DFT results

Compound & Symmetry & System & Method & Remark & Surface energy [J/m2] \\
\hline
Sm2FeGe4(100) surface & #38 & - & PBEsol & - & 1.27 \\
MnGa2S4(100) surface & #82 & - & r2SCAN & - & 0.64 \\
ordered AlSb0.125As0.875(110) surface & #216 & - & r2SCAN & - & 0.80 \\
SrBi2O6 & P-31m & (0001) surface & r2SCAN & perhaps lowered by a distortion & 1.49 \\
AgGaTeSe(102) surface & #24 & - & r2SCAN & - & 0.32 \\
KBaP & P-62m & (11-21) surface & r2SCAN & may be polar & 0.40 \\
Na4SiO4(10-1) surface & #2 & - & r2SCAN & - & 0.61 \\
CaNbO4 & P-1 & (221) surface & r2SCAN & - & 0.75 \\
Nb3Se2(001) surface & #139 & - & r²SCAN+rVV10 & - & 0.25 \\
TiAl2(151) surface & #65 & - & r2SCAN & - & 1.85 \\
GdCoAl4(112) surface & #63 & - & r2SCAN & - & 1.53 \\
Mg3Se2S(101) surface & #9 & - & r²SCAN+rVV10 & - & 0.68 \\
AgHg2GaTe4(001) surface & #121 & - & r²SCAN+rVV10 & - & 0.25 \\
Hf2ZrN4(131) surface & #63 & - & r²SCAN+rVV10 & - & 2.24 \\
TbMg2 Laves phase(20-21) surface & - & - & r2SCAN & - & 0.96 \\
BiO2(110) surface & #15 & - & r²SCAN+rVV10 & may be polar & 1.28 \\
CaNi2Ge2(103) surface & #139 & ISPIN = 1 & PBEsol & - & 1.12 \\
Zn2GeS4(101) surface & #121 & - & r2SCAN & - & 0.38 \\
Lu2Mo4O15(100) surface & #14 & - & r2SCAN & may be polar & 0.83 \\
BaIn4Se7(100) surface & #31 & - & r2SCAN & - & 0.41 \\
Pt12Si5(101) surface & #87 & - & r2SCAN & perhaps lowered by a distortion & 1.34 \\
TiTa8(110) surface & #139 & - & r2SCAN & - & 2.42 \\
Y2ZrN3 & C2/m & (131) surface & r2SCAN & - & 1.28 \\
Sb8Se3 & R-3m & (01-15) surface & r²SCAN+D4 & - & 0.43 \\